Calculated properties

Within DFT-r2SCAN, Fe₂AsSe₃ (C2/m) is found to have an elastic shear modulus of 105 GPa and a modulus of elasticity of 247 GPa.
Within r2SCAN0, sodium hexafluorozirconate (P312) is found to have a computed band gap Eg of 10.49 eV.
Within r2SCAN+U, FeThI₅Br (P1) (remark: the magnetic order is undecided) is found to have a maximum on-site magnetic moment of 3.61 μB, a saturation magnetisation μ_0M_s of 0.00 T and a magnetic energy difference ΔE = E_other − EFM (lowest-energy other order) of 0.0 meV per magnetic atom.
Within r2SCAN+rVV10, MgGeAs2 (I-42d) is found to have a density ρ of 4.20 g/cm3, a ΔE vs. competing phases of 13 meV per atom and an E_coh of 3.34 eV per atom.
Mn₇Cl₈ (R3m) was studied in r2SCAN+rVV10, where its computed band gap Eg equals 0.73 eV.
Within DFT-r2SCAN, TiSiS (P4/nmm) is found to have a density ρ of 4.02 g/cm3, an E_coh of 5.17 eV per atom and an electronic density of states at the Fermi level N(EF) of 0.22 per eV per atom.
Ti₃Ni₇B₂ (R3̄m) was studied in DFT-r2SCAN, where its density ρ equals 7.16 g/cm3, its ΔE vs. competing phases equals 203 meV per atom, its E_coh equals 5.31 eV per atom and its electronic density of states at the Fermi level N(EF) equals 0.73 per eV per atom.
RbTa(BO₃)₂ (R3̄m) was studied in DFT-r2SCAN, where its density ρ equals 4.85 g/cm3, its ΔE vs. competing phases equals 11 meV per atom and its E_coh equals 6.58 eV per atom.